Simulation summary

Zr2PdSi2 (C2/m) was studied in r2SCAN, where its bulk modulus B equals 161 GPa.
C14H10MnN6Ni (C2/m) was studied in r2SCAN+rVV10, where its ρ equals 1.68 g/cm^3.